RPBE//r2SCAN+rVV10 predicts that the reaction N-Ta(NtBu)(NEt2)2* + N2H4 → N-Ta(NtBu)(NEt2)(NHNH2)* + HNEt2 (co-reactant's ligand exchange; following N-H* + Ta(NtBu)(NEt2)3 → N-Ta(NtBu)(NEt2)2* + HNEt2; the grafted Ta is bonded to one NH of the surface) on NH$_{2}$/NH-terminated β-Si$_{3}$N$_{4}$(0001) (6.0 and 6.0 nm⁻², respectively) (1.50 nm² cell) (remark: not checked against measurements) has an energy of adsorption of the unreacted species (exothermic taken as negative) of 0.30 eV, a reaction energy from separated reactants to separated products of -0.79 eV and a reaction energy ΔE$_{r}$ before product desorption, referenced to the separated reactants of 0.95 eV.